First-principles data

When a gain peak (mostly the antisymmetric C-H stretch of CH3 bonded to Si; the lower in wavenumber of 2 such) in the infrared difference spectrum (after less before, reacting groups only, field normal to the surface, 20 cm-1 line width) of the step SiMe3(NMe2) → SiMe3* + NMe2* on bare rhodium (111) substrate (computational cell 1.0 nm² in area) is calculated with r2SCAN+rVV10 (remark: such values missed their lab check in r2SCAN+rVV10; the product may have lower forms), the harmonic wavenumber is 3033 cm-1.